First-principles data

* WNiP2 (P63/mmc): r²SCAN with spin–orbit coupling (remark: The undoped crystal's own electrons and holes change the coefficient by 10 μV/K or more up to 10²¹ per cm³ at 300 K, up to 10²¹ at 600 K and up to 10²¹ at 900 K, and the second set's often at heavier doping and lower temperature too. Those values, of which some even have their sign reversed, hang on the overlap, and on giving electrons and holes the same relaxation time. r2SCAN can close a real gap. HSE06 gives these bands no gap) undoped carriers of each sign (300 K) 1.8e+21 per cm³, undoped carriers of each sign (600 K) 1.9e+21 per cm³, undoped carriers of each sign (900 K) 2e+21 per cm³